Computed values

| formula | symmetry | system | functional | remark | surface formation energy [J m⁻²] |
|---|---|---|---|---|---|
| tetragonal Ti3Si | P4_2/n | (310) facet | r2SCAN meta-GGA | - | 2.12 |
| hexagonal Pt7Mg12Ca2 | P-6 | (0001) facet | r2SCAN meta-GGA | - | 1.03 |
| tetragonal Cu2Sc | I4/mmm | (103) facet | r2SCAN meta-GGA | - | 1.78 |
| tetragonal Al2TeSe4 | I4/m | (110) facet | r2SCAN+rVV10 | - | 0.37 |
| orthorhombic Co5Sc2B4 | Pbam | (310) facet | r2SCAN meta-GGA | - | 2.26 |
| Y3ReC3 | Cmcm | (111) surface | r2SCAN+rVV10 | - | 1.94 |
| Y2Cu2Ag | P4/mbm | (210) surface | r2SCAN+rVV10 | - | 1.41 |
| AgGeAsSe | R3m | (10-14) surface | RPBE | - | 0.13 |
| orthorhombic Tl2Ca3Ge3 | Pnma | (114) facet | r2SCAN meta-GGA | - | 0.67 |
| tetragonal Ca11Sr4BaO16 | I4/mmm | (100) facet | r2SCAN meta-GGA | - | 0.62 |
| rhombohedral calcium zirconium borate | R-3 | (10-14) facet | r2SCAN meta-GGA | - | 0.94 |
| orthorhombic CuAg2PS4 | Pmn2_1 | (010) facet | r2SCAN meta-GGA | - | 0.24 |
| orthorhombic GaZnAg2 | Pmm2 | (100) facet | r2SCAN meta-GGA | - | 0.79 |
| cubic Au3Nd3Sb4 | I-43d | (310) facet | r2SCAN+rVV10 | may be polar | 1.21 |
| tetragonal Al8Cr4Ho | I4/mmm | (101) facet | r2SCAN meta-GGA | - | 1.65 |
| La2MgIrO6 | P21/c | (11-1) surface | r2SCAN meta-GGA | may be polar | 1.53 |
| monoclinic W18RhZn17N36 | C2/m | (11-1) facet | r2SCAN meta-GGA | perhaps lowered by a distortion | 1.98 |
| orthorhombic Fe2YBaO5 | Pmma | (012) facet | r2SCAN meta-GGA | may be polar | 0.94 |
| trigonal SnLuSbO6 | P312 | (0001) facet | r2SCAN meta-GGA | - | 1.40 |
| CuCd2InSe4 | Cm | (31-3) surface | r2SCAN+rVV10 | - | 0.48 |
| triclinic Ba8Sr7WO32 | P1 | (10-1) facet | r2SCAN meta-GGA | perhaps lowered by a distortion | 0.59 |
| orthorhombic Al2PdZr | Cmcm | (112) facet | r2SCAN meta-GGA | - | 1.76 |
| Mg2Fe2ZrTi(PO4)6 | R3 | (10-14) surface | r2SCAN+U | may be polar | 0.70 |
| SrMg3SiN4 | I41/a | (101) surface | r2SCAN meta-GGA | - | 1.73 |
| triclinic Sc6YLa17O36 | P1 | (101) facet | r2SCAN meta-GGA | may be polar | 1.15 |
| hexagonal InHo2 | P6_3/mmc | (11-24) facet | r2SCAN meta-GGA | perhaps lowered by a distortion | 1.09 |
| orthorhombic lanthanum tritelluride | Cmcm | (010) facet | vdW-DF-cx | - | 0.20 |
| orthorhombic AlMgCsF6 | Imma | (110) facet | r2SCAN+rVV10 | - | 0.87 |
| hexagonal Mn2Hf | P6_3/mmc | (0001) facet | r2SCAN meta-GGA | - | 2.29 |
| hexagonal Pd5Ba | P6/mmm | (21-31) facet | r2SCAN meta-GGA | - | 1.29 |
| tetragonal GaNi4Fe3 | I4/mmm | (116) facet | r2SCAN meta-GGA | - | 2.15 |
| tetragonal PdCoZr4 | I422 | (101) facet | r2SCAN meta-GGA | - | 1.77 |